CCSD(T)//PBE0-D3(BJ) run on gas-phase reaction GeEt4 + HF → GeEt3F + C2H6 (remark: not checked against measurements; the barrier from the reactants' complex may be much higher) finished: H_TS − ΣH(separated reactants) at 298 K, one step = 157.6 kJ mol⁻¹
hybrid DFT (HSE06) run on BN (F-43m), vacancy of B, charge -2, spin 1/2, about C3v symmetry, nucleus: N with 4 B at 1.56 to 1.59 Å, 2.44 Å from the atom with the most spin, mean of 3 alike finished: a_iso(¹⁴N) = 8.39 MHz, nitrogen-14 anisotropic hyperfine parameter (A∥ − a)/2 = 2.55 MHz, ¹⁴N nuclear quadrupole coupling constant = 0.09 MHz, integrated spin magnetization in the atom's Voronoi volume = 0.040 electrons, integrated s spin density inside the atomic PAW sphere = 0.003 electrons, local p-channel spin population (PAW-sphere projection) = 0.030 electrons
ωB97X-D3(BJ) run on gaseous Hf(Si(OSiH3)3)(CH3O)2Cp finished: μ = 4.64 D
DFT (PBEsol) run on Pca2₁ ZrO₂ with 6.25% Fe on cation sites, compensated by vacancies on 1.56% of O sites, zero stress, single Zr₃₀Fe₂O₆₃ SQS, homogeneous polarization switching via the tetragonal phase (remark: the same calculation in r2SCAN+rVV10 missed its lab check; real films switch at far lower fields) finished: homogeneous-switching coercive field from the path's steepest slope, forward = 6.6 MV/cm, theoretical intrinsic coercivity from the steepest slope of the polarization-reversal path, backward = 4.5 MV/cm
DD-r2SCAN run on zinc-blende SiGe, cobalt incorporated on the silicon sublattice, chemically ordered alloy, total spin moment of 2 μ_B in the -1 charge state and 3 μ_B in the -2 charge state (remark: such values missed their lab check) finished: relaxation energy in charge state -1, from the equilibrium geometry of charge state -2 = 0.08 eV, Huang–Rhys factor S for relaxation in charge state -1 from the geometry of charge state -2 = 5.6, effective phonon frequency ħΩ for charge state -1 in the -1/-2 configuration coordinate diagram = 14 meV, relaxation energy in charge state -2, from the equilibrium geometry of charge state -1 = 0.09 eV, Huang–Rhys factor S for relaxation in charge state -2 from the geometry of charge state -1 = 6.1, effective phonon frequency ħΩ for charge state -2 in the -1/-2 configuration coordinate diagram = 14 meV
PBEsol + Kubo-Greenwood run on hafnium nitride (Fm3̄m), hydrogen atoms randomly occupying nitrogen lattice sites, concentration 24% on the nitrogen sublattice, 12.0 per 100 sites overall, frozen ions, orientationally averaged (remark: not checked against measurements) finished: residual resistivity ρ_0 = 150 μΩ cm, ρ_res/c (c = defect concentration) = 12 μΩ cm per % of sites
optB88-vdW//rev-vdW-DF2 run on elementary step *Al(acac)I2 → *AlI₂ + *acac on NiAl(110) (Al/Ni-terminated), acac: acetylacetonate (remark: this method puts whole depositions too far uphill) finished: energy of reaction with all species adsorbed separately = 0.17 eV
ωB97M-V//ωB97X-D3(BJ) run on gaseous AlF2I, name: difluoroiodoaluminium finished: ionisation energy (vertical) = 10.52 eV, AIE = 10.12 eV
r2SCAN on r2SCAN+rVV10 geometries run on pristine ruthenium (0001) substrate, reacted AlMe2Cl (split into CH3Al (on Ru), CH3 (on Ru) and Cl (on Ru)), surface concentration Γ = 0.99 nm⁻² (remark: other products may be lower) finished: Φ (with adsorbate) = 4.50 eV
DFT (r2SCAN) run on amorphous mixed oxide of indium, gallium and zinc in the atomic proportions 2:1:2, 28 Zn atoms, defect-free, melt-quenched sample 4 (remark: not checked against measurements; a learned potential made the glass) finished: initial-state contribution to the zinc 1s binding-energy shift, averaged over the 22 atoms bonded to 4 O and referenced to the average of all zinc atoms = -0.02 eV, initial-state contribution to the zinc 1s binding-energy shift, averaged over the 5 atoms bonded to 5 O and referenced to the average of all zinc atoms = 0.15 eV
hybrid DFT (HSE06) run on 4H-silicon carbide, nitrogen interstitial defect, overall spin moment 1 μB when the defect charge is +2, 0 μB when it is +1 (remark: such values missed their lab check) finished: emission FWHM at 0 K for electron capture in charge state +2 = 0.48 eV
r2SCAN-D4//ωB97X-D3(BJ) run on Fe(CO)₂⁻ formation from gaseous Fe(CO)₃ by electron-induced dipolar dissociation with loss of CO⁺ (remark: not checked against measurements; a ground state's spin is unsure) finished: 0 K thermochemical threshold energy = 14.79 eV